## [Mn(C3H3O4)(H2O)4]+ in water, octahedral, sextet, ligand bound by 2 carboxyl O, protonated at carboxyl O; ligand, in any protonation state: malonate
B3LYP-D4/C-PCM with no outer waters results
Mn–O(carboxy) bond length, shortest: 2.100 Å
longest Mn–O coordination bond length to a carboxyl donor atom: 2.225 Å
shortest Mn–OH2 bond length: 2.215 Å
largest Mn–O_w bond distance: 2.233 Å